First-principles data

Calculations on a C atom (in C7H20NSi, which has no bond to the surface; bonded to 3 H and Si; C-Si 1.85 Å; one of 2 alike) of reacted SiMe3(NEt2) (turned into C7H20NSi (with H from the slab, with no bond to the surface)) on Ru(0001) with one fcc-bound H atom per top-layer Ru atom (surface concentration Γ = 0.99 nm⁻²) with PBEsol ΔSCF on r²SCAN+rVV10 geometries (remark: not checked against measurements; other products may be lower; the hole is probably overscreened in this small cell; a charge-transfer final state, so the main line may lie higher) yield a core-level C 1s binding-energy shift (relative to C bonded to 3 H and Si in gaseous SiMe3(NEt2), after adding the adsorbate-free surface's work function) of 0.82 eV.
Calculations on a vacancy of Si next to interstitial F in zinc-blende SiGe [F-43m] (an ordered alloy, net spin 1 μB at charge 0 and 2 μB at charge -1) with HISS (remark: the same atoms are lower as another defect; the spin is unsure; this method missed its lab check) yield an acceptor ionization energy (0/1-) of 0.88 eV and a (0/1-) CTL below the CBM of 0.47 eV.
Calculations on a Sb_Ga center in gallium nitride (charge +1, spin 1/2, about C3v symmetry, nucleus: Ga with 4 N at 1.94 to 1.98 Å, 7.34 Å from the atom with the most spin) with r²SCAN on HSE06 geometries yield a ⁶⁹Ga quadrupolar coupling constant CQ of 8.71 MHz and a site spin magnetisation (Voronoi-cell integration) of 0.001 electrons.
Calculations on an O vacancy near the interface of an amorphous HfO2 layer on a WS2 monolayer (1.1 Å into the amorphous HfO2 from interface 1, total charge +1, reaction: H in the O vacancy → the vacancy + H on a nearby anion) with HISS + transition-state theory with a kT/h prefactor (remark: one path at one site in one model; a lower spin state wasn't relaxed; not checked against measurements) yield a log10 kf (kf in s⁻¹, ZPE-corrected) at 125 °C of -26.3, a log10 kf (kf in s⁻¹, ZPE-corrected) at 400 °C of -10.0, a base-10 logarithm of the reverse rate constant (s⁻¹) including zero-point energy at 125 °C of 5.6 and a base-10 logarithm of the reverse rate constant (s⁻¹) including zero-point energy at 400 °C of 8.8.
With LAK on r²SCAN geometries, we obtain for a Zn atom (bonded to 4 O; 3.21 Å from the defect) at interstitial H (charge -1; as a hydroxyl; nearest metals In at 2.3 Å, In at 2.7 Å, Zn at 2.8 Å, In at 2.8 Å and Zn at 3.0 Å) in amorphous In-Zn oxide (In:Zn = 1:1) (remark: such values missed their lab check; a learned potential made the glass; it may ionize in a larger cell; metals trap two of the electrons, and in HSE06 such forms are almost never as stable as charge +1; includes a lasting rearrangement of the glass) a ⁶⁷Zn C_Q of 13.9 MHz.
Calculations on the gas-phase reaction CH3CH(CH3)NC(CH3)NC(CH3)CH3 → CH3CHNC(CH3)NC(CH3)CH3 + CH3 with ωB97M(2)//PBE0-D3(BJ) (remark: not checked against measurements) yield a ΔHr(T = 298 K) of 324.1 kJ mol⁻¹.
With transition-state theory on optB88-vdW//r²SCAN+rVV10, we obtain for the reaction [C4H9O3P]H* + RuCp2 → [C4H9O3P]Ru(C5H5)* + CpH (RuCp2 = bis(cyclopentadienyl)ruthenium) at a full inhibitor layer of butylphosphonic acid (bound by BuPO3H2 + OH* → PC4H10O3* + H2O; 0.7 per nm²) on methylated amorphous SiO2 as a model for SiOCH, with 2.8 Si–CH3 nm⁻² and 1.4 OH nm⁻² (surface cell area 1.45 nm², p = 10 Pa) (remark: not checked against measurements; one patch of a glass that a learned potential made; the slab may have a lower form; with estimated vibrations) an activation energy of the reaction from the adsorbed state, from the local Arrhenius slope at 250 °C of 1.94 eV, a log10 of the rate constant from the adsorbed state in s⁻¹ at 250 °C of -6.7, a log10 of the reverse rate constant in s⁻¹ at 250 °C of 5.6, an EA (Arrhenius) for volatile product desorption at 250 °C of 1.18 eV, a log10[k_des(product) (s⁻¹)] at 250 °C of 7.2 and a log10 of the probability of reaction per gas-surface collision at 250 °C of -15.1.
With hybrid DFT (HSE06), we obtain for N on O's site in amorphous Ga-Zn oxide (Ga:Zn = 5:1) (at an O site originally bonded to Ga at 1.85 Å, Ga at 1.85 Å, Ga at 1.89 Å) (remark: a learned potential made the glass; not checked against measurements, and a related check on crystals missed; a single hole may be bound too weakly; one site in one model) a donor ionization energy (1+/0) of 0.66 eV, a (0/1-) CTL below the CBM of 1.81 eV, a (1+/0) CTL above the VBM of 2.84 eV and an acceptor ionization energy (0/1-) of 1.69 eV.
With HSE06 on r²SCAN geometries, we obtain for an O atom (bonded to 1 In and 3 Zn at 1.87 to 2.24 Å) in low-density amorphous InGaZnO4 (4.75 g/cm³) (melt-quench model no. 3, without defects) (remark: such values missed their lab check; a learned potential made the glass) a ¹⁷O quadrupole coupling C_Q (eQV_zz/h) of 4.15 MHz.
With r²SCAN+rVV10, we obtain for AlMe2(OiPr) adsorbed on amorphous HfO2 with 6.7 OH per nm² (adsorbed without dissociation, 0.84/nm²) (remark: not checked against measurements; one small patch, and a learned potential made the glass; counts from the monomer, though the vapour can be largely dimers) an adsorption energy E_ads (negative = exothermic) of -2.68 eV.
Calculations on the gas-phase reaction BH2(NEtMe) → BH2(NHMe) + C2H4 with CCSD(T)//PBE0-D3(BJ) (remark: not checked against measurements) yield a single-step enthalpy barrier at 298 K of 370.5 kJ mol⁻¹.
Calculations on the decomposition of surface-bound RhO2 to surface-bound RhO and oxygen adatom on Rh(211) with rev-vdW-DF2 (remark: this method puts whole depositions too far uphill) yield a ΔEr (each adsorbed species calculated separately) of -0.27 eV.